DFT results

Task: estimate the r2SCAN+rVV10 result for the etch step (*Ge)GeI3 → *GeI + GeI2(g) (GeI2 leaving; once the site has reacted with 2 HI) on hydrogen-passivated Ge(100)-2×1 surface with one hydrogen atom on each dimer atom (1.28 nm² surface cell) (remark: this method missed its lab check on barriers; may include the relief of strain in an etched pit).
Answer: reverse barrier (from the adsorbed products) 0.30 eV